Simulation summary

Task: estimate the r2SCAN result for Ca on In's site in bixbyite In2O3 (space group Ia-3) (in its lowest form at each charge) (remark: not checked against measurements).
Answer: trace of the relaxation volume tensor for q = -1, EF at the VBM 5.2 Å^3, ΔV_rel (q = -1, EF = EC) -0.2 Å^3, gradient of formation energy against tensile biaxial strain, (001) plane, charge -1, p-type limit (EF at VBM) -55 meV/%, lowest slope of formation energy vs. tensile strain among defect orientations, uniaxial stress along [110], charge -1, Fermi level at the valence band maximum -23 meV/% and formation energy change per unit tensile strain under [110] uniaxial stress, highest value over orientations, q = -1, EF at the valence band maximum -14 meV/%

Q: What does r2SCAN give for a Pᵢ center in cubic AlAs (most stable configuration on the diffusion path) (remark: not checked against measurements)?
A: The trace of the relaxation volume tensor for q = -1, EF at the VBM is 19.8 Å^3 and the ΔV_rel (q = -1, EF = EC) is 23.0 Å^3.

Q: What does r2SCAN give for Sc on Ta's site in theta-TaN (space group P-6m2) (remark: not checked against measurements)?
A: The trace of the relaxation volume tensor is 1.3 Å^3, the rate of change of formation energy with (001) in-plane biaxial tensile strain is -84 meV/% and the dE_f/dε (uniaxial stress ∥ [100], tensile ε > 0) is -30 meV/%.

Task: estimate the DD-r²SCAN result for a Sr(Al) center in wurtzite AlN (space group P6₃mc) (lowest-energy configuration for each charge state) (remark: not checked against measurements).
Answer: trace of the relaxation volume tensor for q = -1, EF at the VBM 16.9 Å^3, ΔV_rel (q = -1, EF = EC) 9.9 Å^3, gradient of formation energy against tensile biaxial strain, (001) plane, charge -1, p-type limit (EF at VBM) -485 meV/% and ∂E_form/∂ε for [100] uniaxial loading with free lateral relaxation, tensile strain positive, charge -1, Fermi energy at the VBM -173 meV/%

Task: estimate the r2SCAN result for the (V(Mg)–Ni(Mg)) defect complex in MgO (space group Fm3̄m) (most stable configuration on the diffusion path) (remark: a rival form or path lies close; not checked against measurements).
Answer: trace of the relaxation volume tensor for q = -2, EF at the VBM 3.5 Å^3 and ΔV_rel (q = -2, EF = EC) -16.1 Å^3

Task: estimate the HSE06 result for interstitial Ag in 4H-SiC (space group P63mc) (in the lowest form on its migration path) (remark: a rival form or path lies close; not checked against measurements).
Answer: trace of the relaxation volume tensor for q = +1, EF at the VBM 18.4 Å^3 and ΔV_rel (q = +1, EF = EC) 18.8 Å^3

Task: estimate the DD-r²SCAN result for the (V(O)–Cl(O)) defect complex in corundum (Al₂O₃) (most stable configuration on the diffusion path) (remark: a rival form or path lies close; not checked against measurements).
Answer: trace of the relaxation volume tensor for q = +1, EF at the VBM 9.6 Å^3 and ΔV_rel (q = +1, EF = EC) 17.6 Å^3

Q: What does r²SCAN (VASP) give for Hf on Si's site at the extrinsic stacking fault on (111) in Si (space group Fd-3m) (charge 0)?
A: The defect relaxation volume away from the fault, in the bulk-like region is 14.6 Å^3.

Task: estimate the RPBE result for the (V(Ta)–Mg(Ta)) defect complex in Ta (space group Im3̄m) (most stable configuration on the diffusion path) (remark: a rival form or path lies close; the same calculation in PBEsol missed its lab check).
Answer: trace of the relaxation volume tensor -6.1 Å^3

Q: What does r2SCAN give for an Y(Al) center in L12 Al₃Sc (space group Pm3̄m) (remark: not checked against measurements)?
A: The trace of the relaxation volume tensor is 20.1 Å^3, the biaxial strain coefficient of the defect formation energy ((001) plane, tensile positive), lowest value over all orientations is -200 meV/%, the largest (most positive or least negative) strain derivative of the formation energy among defect orientations, (001) biaxial tension is -181 meV/%, the strain derivative of the defect formation energy for uniaxial stress along [100] (tensile strain positive), minimum over defect orientations is -83 meV/% and the strain derivative of the defect formation energy for uniaxial stress along [100] (tensile strain positive), maximum over defect orientations is -67 meV/%.

Q: What does r2SCAN give for the (Hᵢ–F(O)) defect complex in low quartz (SiO₂) (lowest-energy configuration for each charge state) (remark: the pair may not be bound; not checked against measurements)?
A: The trace of the relaxation volume tensor for q = -2, EF at the VBM is 17.1 Å^3, the ΔV_rel (q = -2, EF = EC) is -12.7 Å^3, the gradient of formation energy against tensile biaxial strain, (001) plane, charge -2, p-type limit (EF at VBM) is -76 meV/%, the lowest slope of formation energy vs. tensile strain among defect orientations, uniaxial stress along [100], charge -2, Fermi level at the valence band maximum is -33 meV/% and the formation energy change per unit tensile strain under [100] uniaxial stress, highest value over orientations, q = -2, EF at the valence band maximum is -29 meV/%.

Task: estimate the r2SCAN result for Cl trapped at a vacancy of Si in RuSi (space group Pm-3m) (Cl next to 8 Ru and 6 Si) (remark: rough, from a coarse k-mesh).
Answer: trace of the relaxation volume tensor 7.2 Å^3

Task: estimate the RPBE result for a P(Ni) center in MnP-type NiSi (remark: not checked against measurements).
Answer: trace of the relaxation volume tensor 8.7 Å^3, rate of change of formation energy with (001) in-plane biaxial tensile strain -3 meV/% and dE_f/dε (uniaxial stress ∥ [100], tensile ε > 0) 68 meV/%

Task: estimate the RPBE result for a Ti(Ni) center in Ni (space group Fm3̄m) (remark: this method missed its lab check).
Answer: trace of the relaxation volume tensor 3.7 Å^3, rate of change of formation energy with (111) in-plane biaxial tensile strain -59 meV/% and dE_f/dε (uniaxial stress ∥ [100], tensile ε > 0) -12 meV/%

Task: estimate the r2SCAN result for a V(Cu) center in CuAl₂ (space group I4/mcm).
Answer: Ω_rel (supercell size: 96 sites) -5.7 Å^3

Task: estimate the r2SCAN result for a Sr(Zr) center in monoclinic ZrO₂ (lowest-energy configuration for each charge state) (remark: not checked against measurements).
Answer: trace of the relaxation volume tensor for q = -2, EF at the VBM 14.3 Å^3, ΔV_rel (q = -2, EF = EC) 14.1 Å^3, gradient of formation energy against tensile biaxial strain, (001) plane, charge -2, p-type limit (EF at VBM) -298 meV/% and ∂E_form/∂ε for [100] uniaxial loading with free lateral relaxation, tensile strain positive, charge -2, Fermi energy at the VBM -141 meV/%

Task: estimate the HSE06 result for the (F(O)–C(O)) defect complex in monoclinic Ga₂O₃ (lowest-energy configuration for each charge state) (remark: not checked against measurements).
Answer: trace of the relaxation volume tensor for q = -1, EF at the VBM 12.4 Å^3, ΔV_rel (q = -1, EF = EC) 5.0 Å^3, gradient of formation energy against tensile biaxial strain, (001) plane, charge -1, p-type limit (EF at VBM) -224 meV/% and ∂E_form/∂ε for [100] uniaxial loading with free lateral relaxation, tensile strain positive, charge -1, Fermi energy at the VBM -67 meV/%

Q: What does DD-r²SCAN give for the (Oᵢ–W(Hf)) defect complex in m-HfO₂ (lowest-energy configuration for each charge state) (remark: not checked against measurements)?
A: The V_rel (q = 0) is -4.5 Å^3, the slope of the defect formation energy versus biaxial strain in the (001) plane (tensile positive) for charge state 0 is 167 meV/% and the strain derivative of the defect formation energy under uniaxial tension along [100], charge state 0 is 100 meV/%.

Q: What does r2SCAN give for a Cu(Al) center in Cu₃Al (space group Pmmn) (a < b setting)?
A: The Ω_rel (supercell size: 128 sites) is -2.4 Å^3 and the Bader charge of the Cu antisite atom is 0.01 e.

Task: estimate the r2SCAN result for a V(Ge) center in zinc blende Si₀.₅Ge₀.₅ (ordered alloy, lowest-energy configuration for each charge state) (remark: the same atoms are lower as another defect; the spin is unsure; not checked against measurements).
Answer: V_rel (q = 0) -22.8 Å^3, minimum dE_f/dε over defect orientations for biaxial tensile strain in the (001) plane, charge state 0 53 meV/%, max. slope of formation energy vs. (001) biaxial tensile strain across orientational variants of the defect, charge 0 362 meV/%, dE_f/dε for uniaxial stress ∥ [110] (ε > 0 in tension, q = 0, min. over orientations) 25 meV/% and dE_f/dε for uniaxial stress ∥ [110] (ε > 0 in tension, q = 0, max. over orientations) 175 meV/%

Task: estimate the r2SCAN result for a W(Ag) center in Ag (space group Fm3̄m) (remark: it's magnetic in only some functionals).
Answer: Ω_rel (supercell size: 216 sites) -0.1 Å^3, shortest defect–Ag distance 2.89 angstrom, QTAIM charge of the W defect atom 0.59 e and μ_W of the defect atom (local, > 0 if aligned with the cell moment) 2.20 μ_B

Task: estimate the r2SCAN result for a V(Al) center in Al₃Ta (space group I4/mmm) (multiplicity 2, point symmetry D_4h, Strukturbericht D0_22).
Answer: Ω_rel (supercell size: 108 sites) -2.8 Å^3

Q: What does r2SCAN give for a V(Ir) center in face-centered cubic Ir (most stable configuration on the diffusion path) (remark: the same calculation in PBEsol missed its lab check)?
A: The trace of the relaxation volume tensor is -5.4 Å^3.

Q: What does PBEsol give for an Ag(Ru) center in hcp Ru (space group P6₃/mmc) (remark: this method missed its lab check)?
A: The trace of the relaxation volume tensor is 2.7 Å^3, the rate of change of formation energy with (001) in-plane biaxial tensile strain is -63 meV/% and the dE_f/dε (uniaxial stress ∥ [100], tensile ε > 0) is -23 meV/%.